DFT results

* Co2B (space group Pnma), (100) surface, ending in Co over 2 B: r2SCAN work function Φ 4.13 eV